Crystal  Symmetry  System  Method  Harmonic mean of the directional hole effective masses [m0]
Al4InGaP4As2  Cm  +4.5% uniaxial strain along [001]  HLE17  0.286
HfTi2SiO8  Immm  -  r2SCAN  1.744